First-principles data

amorphous Al2O3 with 7.2 OH per nm², Cl atom (bonded to B; accepting an H bond from O; one of 3 alike) of intact adsorbed BCl3, coverage 0.90 per nm²; PBEsol ΔSCF on r2SCAN+rVV10 geometries (remark: its lab check passed, but had no case like this; one small patch, and a learned potential made the glass; the surface is metastable, as it has a lower form; a bond of the surface opens); Cl 2p3/2 core-electron binding energy (CEBE) from the adsorbate-free substrate's vacuum level on a scale anchored to one measured line 204.18 eV
reaction ZrCl4(PH3)(g) + e⁻ → ZrCl3(PH3)(g) + Cl⁻(g); PBE0-D3(BJ)//ωB97X-D3(BJ) (remark: not checked against measurements); reaction threshold energy from thermochemistry at 0 K 1.12 eV
clean Ru(0001) surface, C atom (bonded to 3 H and N; C-N 1.44 Å; one of 4 alike) of intact adsorbed Sn(NMe2)4, θ = 0.99 nm⁻²; r2SCAN+rVV10 (remark: partly dissociated, with a bond stretched by over 18%; at best metastable, as a reacted form is lower); shortest C–H bond length 1.09 Å; largest bonded C–H distance 1.11 Å; z − z(top heavy atom of the adsorbate-free surface) 3.5 Å
bromine–silver neutral-atom pair in isolation, head-on impact, CM-frame energies, lowest electronic state obtained; scalar-relativistic LDA (remark: not checked against measurements); closest-approach distance at 1000 eV 0.654 Å; closest-approach distance at 3000 eV 0.4664 Å